Simulation summary

OH-terminated α-cristobalite SiO2(101) with 4.9 OH nm⁻² as single silanols, reaction Sn-O-H* + SiMe3(NMe2) → Sn-O-SiMe3* + HNMe2 (next cycle's ligand exchange; following O-H* + SnCl4 → O-SnCl3* + HCl and then O-SnCl3* + H2O → O-SnCl2(OH)* + HCl and then O-SnCl2(OH)* + H2O → O-SnCl(OH)2* + HCl and then O-SnCl(OH)2* + H2O → O-Sn(OH)3* + HCl; the grafted Sn is bonded to one O and one OH of the surface), 1.63 nm² supercell
functional: r2SCAN+rVV10
remark: the reference surface relaxed to a lower form; the starting fragment isn't quite the equation's
zero-point energy correction to the reaction energy (separated reactants to separated products): 0.02 eV